Calculated properties

HSE06 gives rhombohedral Ni₅Nb(PO₄)₆ in R3 a largest unsigned sphere-projected magnetic moment among nickel sites of 1.85 μ_B and a largest unsigned sphere-projected magnetic moment among oxygen sites of 0.35 μ_B.
r²SCAN gives Cs10CaSn12 in I-43m a modulus of rigidity (G) of 8.3 GPa, a Young's modulus of 21.1 GPa, a Poisson ratio (ν) of 0.28, a crystal density of 4.44 g/cm3, a bulk modulus of 15.7 GPa and a universal anisotropy of 0.45.